silicon-I, nitrogen–tin complex (N_{i}–Sn_{Si}), charge 0, spin 1/2, about Cs symmetry, nucleus: Si with 4 Si at 2.29 to 2.36 Å, 2.29 Å from the atom with the most spin, mean of 2 alike / DD-PBE0 on HSE06 geometries (remark: sensitive to the k-mesh) / N↑ − N↓ in the atom's Voronoi cell: 0.028 electrons